DFT results

## γ-nitrogen (N)
G0W0+BSE results
binding energy of the lowest direct exciton: 6.075 eV
energy of the lowest bright exciton: 12.20 eV
refractive index at 589 nm with excitons: 1.302
measured: N2 (solid): refractive index = 1.22 (4 K)

## pyrite-type GeN₂
G0W0+BSE results
binding energy of the lowest direct exciton: 0.283 eV
refractive index at 589 nm with excitons: 2.615